Simulation summary

Fe₃Ga (space group Pm-3n, #223) was studied in r2SCAN, where its electronic DOS in a window of about ±0.4 eV centered on the Fermi energy equals 0.573 states/eV per atom, its near-EF spin polarization equals -33.29 % and its maximum local spin moment equals 2.737 μ_B. As measured, Fe3Ga (Fm-3m) has an ordered moment of 2.18 μB (for Fe, 298 K, site D).